Simulation summary

1. K2RhInH6 in R-3m: hybrid DFT (HSE06) calculated Eg^dir 0.56 eV, mass per unit volume 3.16 g cm⁻³, E_compound − E_competing phases 118 meV atom⁻¹
2. GaAlN2 in P3m1: hybrid DFT (HSE06) calculated Eg^dir 4.29 eV